| formula | space group | theory | result |
|---|---|---|---|
| TlCu2SnF8 | P-1 | r2SCAN+U | thallium 6s occupation number per atom 1.9; centre of gravity of the occupied Tl 6s states with respect to the Fermi energy -4.35 eV; thallium 6p occupation number per atom 0.4; centre of gravity of the occupied Tl 6p states with respect to the Fermi energy -5.28 eV; copper 3d occupation number per atom 9.5; centre of gravity of the occupied Cu 3d states with respect to the Fermi energy -3.13 eV |
| Sr2ScRh4As3 | P-4m2 | r2SCAN meta-GGA | imaginary part of the interband dielectric function at 0.5 eV 45; imaginary part of the interband dielectric function at 0.75 eV 47; imaginary part of the interband dielectric function at 1 eV 30; imaginary part of the interband dielectric function at 1.25 eV 17; imaginary part of the interband dielectric function at 1.5 eV 13; imaginary part of the interband dielectric function at 2 eV 12 |
| KLiThS3 | Cmcm | r2SCAN+rVV10 shifted to the HSE06 gap | long-wavelength limit of the optical refractive index n∞ 2.18; ε_inf 4.74; refractive index at 589 nm 2.28; long-wavelength birefringence 0.168; birefringence Δn at 589 nm 0.200; constringence 16 |
| U(PO4)F2 | Pmmn | r2SCAN+rVV10 | electron effective mass parallel to the layers 20 m₀; electron density-of-states effective mass 16 m₀; 300 K effective density of conduction-band states NC 1.7e+21 cm^-3; gap to the next-higher conduction band in the same spin channel 0.00 eV; effective hole mass for density of states calculations 39 m₀; effective density of states in the valence band at room temperature 6.1e+21 cm^-3 |
| CeHO | P4/nmm | r2SCAN meta-GGA | formation enthalpy -2.37 eV/atom |
| AgVF6 | P4_2/mcm | r2SCAN meta-GGA | effective mass of electrons 24.00 m₀ |
| Pd2PtAg2 | R-3m | r2SCAN meta-GGA | imaginary part of the interband dielectric function at 0.5 eV 87; imaginary part of the interband dielectric function at 0.75 eV 61; imaginary part of the interband dielectric function at 1 eV 36; imaginary part of the interband dielectric function at 1.25 eV 32; imaginary part of the interband dielectric function at 1.5 eV 24; imaginary part of the interband dielectric function at 2 eV 15 |
| CsPOS2 | Immm | r2SCAN+rVV10 | electric field gradient (EFG) Vzz at cesium nuclei 0.95 ×10²¹ V/m²; EFG asymmetry (Cs) 0.91; magnitude of e²qQ/h at the Cs site 0.079 MHz; max. NQR freq. (Cs) 0.015 MHz; electric field gradient (EFG) Vzz at phosphorus nuclei -6.70 ×10²¹ V/m²; EFG asymmetry (P) 0.80 |